Simulation summary

monoclinic HfO2, Os substituting for Hf (Os_{Hf}), spin magnetic moments of 0 and 1 μB in charge states -2 and -3, respectively by DD-r²SCAN (remark: a lower electronic state was found; one charge is never the lowest (negative U); such values missed their lab check) -> lattice relaxation energy in charge state -2, starting from the relaxed structure of charge state -3 2.28 eV
β-Si3N4 (P63/m), Si self-interstitial (Si_{i}), N↑ − N↓ equivalent to 1 μB at q = -3 and 0 μB at q = -4, higher-lying local minimum at q = -4 by DFT-r2SCAN (remark: an unsure charge correction; such values missed their lab check) -> lattice relaxation energy in charge state -3, starting from the relaxed structure of charge state -4 0.62 eV, Huang–Rhys factor in charge state -3, starting from the geometry of charge state -4 8.4, 1D effective phonon energy ħΩ, charge -3, -3/-4 CCD 61 meV, lattice relaxation energy in charge state -4, starting from the relaxed structure of charge state -3 0.60 eV, Huang–Rhys factor in charge state -4, starting from the geometry of charge state -3 8.0, 1D effective phonon energy ħΩ, charge -4, -3/-4 CCD 61 meV
α-quartz SiO2, Mg-H pair (Mg_{Si}–H_{i}), spin magnetic moments of 1 and 0 μB in charge states -2 and -3, respectively by DFT-HSE06 (remark: one charge is never the lowest (negative U); the pair isn't bound at some charges; an unsure charge correction; such values missed their lab check) -> lattice relaxation energy in charge state -2, starting from the relaxed structure of charge state -3 2.95 eV, lattice relaxation energy in charge state -3, starting from the relaxed structure of charge state -2 3.17 eV
4H-SiC (P63mc), Cu on Si's site, on the hexagonal site of Si, net spin 2 μB at charge -1 and 1 μB at charge -2 by DFT-HSE06 (remark: such values missed their lab check) -> lattice relaxation energy in charge state -1, starting from the relaxed structure of charge state -2 0.27 eV, Huang–Rhys factor in charge state -1, starting from the geometry of charge state -2 4.3, 1D effective phonon energy ħΩ, charge -1, -1/-2 CCD 52 meV, lattice relaxation energy in charge state -2, starting from the relaxed structure of charge state -1 0.28 eV, Huang–Rhys factor in charge state -2, starting from the geometry of charge state -1 4.3, 1D effective phonon energy ħΩ, charge -2, -1/-2 CCD 53 meV
GaN, Os substituting for Ga (Os_{Ga}), spin magnetic moments of 1 and 0 μB in charge states +2 and +1, respectively by DD-r²SCAN (remark: such values missed their lab check) -> lattice relaxation energy in charge state +2, starting from the relaxed structure of charge state +1 0.51 eV, Huang–Rhys factor in charge state +2, starting from the geometry of charge state +1 10, 1D effective phonon energy ħΩ, charge +2, +2/+1 CCD 42 meV, lattice relaxation energy in charge state +1, starting from the relaxed structure of charge state +2 0.53 eV, Huang–Rhys factor in charge state +1, starting from the geometry of charge state +2 11, 1D effective phonon energy ħΩ, charge +1, +2/+1 CCD 42 meV
diamond cubic Si (Fd-3m), interstitial N, net spin 1 μB at charge 0 and 0 μB at charge -1, in a metastable form at charge -1 by HISS (remark: such values missed their lab check) -> lattice relaxation energy in charge state 0, starting from the relaxed structure of charge state -1 0.29 eV, Huang–Rhys factor in charge state 0, starting from the geometry of charge state -1 14, 1D effective phonon energy ħΩ, charge 0, 0/-1 CCD 21 meV, lattice relaxation energy in charge state -1, starting from the relaxed structure of charge state 0 0.16 eV, Huang–Rhys factor in charge state -1, starting from the geometry of charge state 0 9.6, 1D effective phonon energy ħΩ, charge -1, 0/-1 CCD 17 meV